{"formula": "CuFeNbO6", "sg": "Pmmm", "xc": "r²SCAN+U", "cell volume per atom [Å³ per atom]": 13.3}
{"formula": "Zr2WO7", "sg": "C2/m, No. 12", "xc": "r²SCAN+rVV10", "cell volume per atom [Å³ per atom]": 14.4}
{"formula": "Sr2VO4F", "sg": "P2_1/c, No. 14", "xc": "r²SCAN+rVV10", "cell volume per atom [Å³ per atom]": 14.7}
{"formula": "Na6Li2Co5MnW6O28", "sg": "Cm, No. 8", "xc": "HSE", "cell volume per atom [Å³ per atom]": 13.6}
{"formula": "V2AlAs3", "sg": "C2, No. 5", "xc": "r²SCAN+rVV10", "cell volume per atom [Å³ per atom]": 18.5}
{"formula": "Bi2VTe5", "sg": "P4/mmm, No. 123", "xc": "r²SCAN+rVV10", "cell volume per atom [Å³ per atom]": 31.0}
{"formula": "Ti3NbGe2", "sg": "I4mm, No. 107", "xc": "r²SCAN", "cell volume per atom [Å³ per atom]": 16.3}
{"formula": "RhSiSb", "sg": "P2_1/c, No. 14", "xc": "r²SCAN+rVV10", "cell volume per atom [Å³ per atom]": 18.1}
{"formula": "LiCa2NiN2", "sg": "P4_2/mnm, No. 136", "xc": "r²SCAN", "cell volume per atom [Å³ per atom]": 15.1}
{"formula": "Ca3Sb2As4", "sg": "C2/m, No. 12", "xc": "r²SCAN+rVV10", "cell volume per atom [Å³ per atom]": 25.5}
{"formula": "BiAsTeSe2", "sg": "R3m, No. 160", "xc": "r²SCAN+rVV10", "cell volume per atom [Å³ per atom]": 27.8}
{"formula": "FePdSnGeS4", "sg": "Pc", "xc": "r²SCAN+rVV10", "cell volume per atom [Å³ per atom]": 17.8}